{"compound": "Li2ZrSO6", "space_group": "R3", "method": "PET-OMat-S+D3(BJ) (machine-learned potential)", "lowest zone-center optical phonon frequency (negative if imaginary) [cm^-1]": 164.5}
{"compound": "Li3LaPSb", "space_group": "P3m1", "method": "DFT-PBE", "lowest zone-center optical phonon frequency (negative if imaginary) [cm^-1]": 89.61}
{"compound": "ordered Cd0.5Zn0.5Te", "space_group": "P3m1, #156", "method": "PET-OMat-S (machine-learned potential)", "lowest zone-center optical phonon frequency (negative if imaginary) [cm^-1]": 33.58}
{"compound": "perovskite SnBaO3", "system": "+2.4% biaxial strain in the (110) plane", "method": "rigid-ion Morse (force field)", "lowest zone-center optical phonon frequency (negative if imaginary) [cm^-1]": 123.8}